{"compound": "tetragonal InAsS4", "space_group": "I-4, No. 82", "system": "Ti_In", "method": "r2SCAN+rVV10, against HSE06's band edges", "depth of the deepest titanium defect level [eV]": 1.33, "donor CTL below the CB minimum [eV]": 1.60, "acceptor level above the VBM [eV]": 2.19}